Formula & Symmetry & Case & Method & Remark & CBM effective mass [m_e] \\
\hline
rhombohedral lithium hexachloroniobate & R3̄ & - & revTPSS & - & 1.58 \\
rhombohedral La₂LuInO₆ & R3 & - & r²SCAN & - & 0.49 \\
rhombohedral GeScInS₄ & R3m & - & rVV10 & doubtful: the gap is so narrow that the bands may be inverted & 4.66 \\
tetragonal BaCaSn₂O₆ & P4/mmm & - & SCAN & - & 0.19 \\
Mg3ZnSe4 & P3m1 & - & PBE & - & 0.16 \\
AgAlS2 & P3m1 & +2% uniaxial strain along [1-100], other dimensions held & AM05 & doubtful & 0.38 \\
orthorhombic germanium monosulfide & Pnma & +3% biaxial strain parallel to (100), zero out-of-plane strain & rev-vdW-DF2 & - & 0.31 \\
rhombohedral In₃GaSe₂S₂ & R3m & -1% (0001) biaxial strain & PBE+D3(BJ) & - & 0.12 \\